DFT results

FePd8 (space group I4/mmm) | DFT (PBEsol) | volume 14.3 Å³/atom
tetragonal SnIn$_{4}$Ag$_{15}$ (space group P4/mmm), neutral In vacancy defect (site 2 of 2), relative to the pure elements, supercell of 40 atoms | BEEF-vdW (remark: doubtful: it includes the strain energy of another functional's geometry) | formation energy 0.29 eV